DFT results

We ran r2SCAN+rVV10 on Im-3m W(110) on Pnma BaCu2Se2(001) (remark: this method failed a lab check: work of separation) and found that its separation work is 2.75 J/m2.
We ran r2SCAN+rVV10 on Fm-3m TiN(100) on P-4m2 InGaSb2(001) [zincblende (100)] (remark: this method failed a lab check: work of separation) and found that its separation work is 0.756 J/m2.
We ran r2SCAN+rVV10 on face-centered cubic Pt(111) grown on rhombohedral perovskite PrAlO$_{3}$(0001) (remark: this method failed a lab check: work of separation) and found that its separation work is 1.16 J/m2.
When hexagonal Re(0001) grown on orthorhombic LiB$_{3}$O$_{5}$(100), fit 2 is calculated with r2SCAN+rVV10 (remark: this method failed a lab check: work of separation), the separation work is 0.872 J/m2.
When tetragonal Ga$_{2}$AsP(001) [zincblende (100)] grown on cubic BaO(100) is calculated with r2SCAN+rVV10, the separation work is 1.22 J/m2, the shortest nearest-neighbour distance across the interface is 1.91 angstrom and the interface dipole potential is 3.06 eV.
When trigonal CaSb$_{2}$O$_{6}$(10$\bar{1}$2) grown on anosovite-type Ta$_{3}$N$_{5}$(110) is calculated with r2SCAN+rVV10, the separation work is 1.50 J/m2, the shortest nearest-neighbour distance across the interface is 2.08 angstrom and the interface dipole potential is 0.328 eV.
When cubic Ni$_{3}$Ge(100) grown on tetragonal MoO$_{2}$(001) is calculated with r2SCAN+rVV10, the separation work is 2.96 J/m2, the shortest nearest-neighbour distance across the interface is 1.87 angstrom and the contact potential difference Φ(film) − Φ(substrate) is 0.756 eV.
When cubic CdS(110) grown on cubic CdSe(110), fit 2 is calculated with r2SCAN+rVV10, the separation work is 0.404 J/m2, the shortest nearest-neighbour distance across the interface is 2.56 angstrom and the interface dipole potential is -0.0468 eV.
We ran r2SCAN+rVV10 on cubic Laves phase LuIr$_{2}$(100) grown on orthorhombic TiSi(110) and found that its separation work is 4.03 J/m2, its shortest nearest-neighbour distance across the interface is 2.33 angstrom and its contact potential difference Φ(film) − Φ(substrate) is -0.306 eV.
When Im-3m Li(110) on Pnma Ir3Si4(100), fit 2 is calculated with r2SCAN+rVV10, the separation work is 2.54 J/m2, the shortest nearest-neighbour distance across the interface is 2.37 angstrom and the contact potential difference Φ(film) − Φ(substrate) is -1.32 eV.
When trigonal Ti$_{6}$O(0001) grown on orthorhombic NiGe(001) is calculated with r2SCAN+rVV10, the separation work is 3.93 J/m2, the shortest nearest-neighbour distance across the interface is 2.44 angstrom and the contact potential difference Φ(film) − Φ(substrate) is 0.0272 eV.
We ran r2SCAN+rVV10 on cubic PbSe(100) grown on tetragonal Ba$_{2}$ZrO$_{4}$(001) and found that its separation work is 0.887 J/m2, its shortest nearest-neighbour distance across the interface is 2.72 angstrom and its interface dipole potential is 2.34 eV.